[LDA on r2SCAN+rVV10 geometries] unsupported (100) nanosheet comprising 4 cationic layers of orthorhombic Pca21-Hf0.5Zr0.5O2, in-plane cell relaxed, areas from the as-cut cell, no adsorbates, polar axis along [001], Hf and Zr on alternating planes, faces identified by the as-cut polarization (remark: not checked against measurements): energy of the crystal that it was cut from relative to the bulk monoclinic (P21/c) phase = 43.3 meV per cation